RuAl (Pm-3m), random distribution of Sb on the Al sublattice, 6.1 per 100 lattice sites, or 12% of the Al sites, atoms at rest, averaged over directions by r2SCAN + Kubo-Greenwood on PBEsol geometries => ρ0 3.1 μΩ cm, specific residual resistivity of the defects ρ0/c 0.51 μΩ cm per % of sites
W (Im-3m), randomly placed Cl atoms on W sites, 12.0 per 100 lattice sites, atoms at rest, averaged over directions by PBEsol + Kubo-Greenwood (remark: spin-orbit coupling, which is left out, would probably raise it; the lattice partly rebuilt itself on relaxing) => ρ0 119 μΩ cm, specific residual resistivity of the defects ρ0/c 9.9 μΩ cm per % of sites
Al3Ni (Pnma), randomly placed Al vacancies, 6.2 per 100 lattice sites, or 8% of the Al sites, atoms at rest, averaged over directions by r2SCAN + Kubo-Greenwood on PBEsol geometries (remark: the lattice partly rebuilt itself on relaxing; a cell changed shape, which a film might not allow; not fully relaxed) => ρ0 42.3 μΩ cm, specific residual resistivity of the defects ρ0/c 6.8 μΩ cm per % of sites
Cr3Si (Pm-3n), randomly distributed Cr vacancies, 6.2 per 100 lattice sites, or 8% of the Cr sites, begun with parallel moments, atoms at rest, averaged over directions, two spin channels in parallel by r2SCAN + Kubo-Greenwood on PBEsol geometries (remark: spin mixing could raise it; from only one cell; some moments ended antiparallel, which may not be the lowest order; this functional tends to overestimate metals' moments) => ρ0 116 μΩ cm, specific residual resistivity of the defects ρ0/c 19 μΩ cm per % of sites